Computed values

MgVF6 in P-1 by r2SCAN+U -> convex hull distance ΔE_hull 0.0 meV per atom, mass density 3.15 g/cc
C15H9ClO in P21 by r2SCAN+rVV10 -> shear modulus 5.0 GPa, Young's modulus of elasticity 13.2 GPa, Poisson ratio (ν) 0.33, mass density 1.52 g/cc, bulk modulus 12.1 GPa, universal anisotropy index A^U 3.0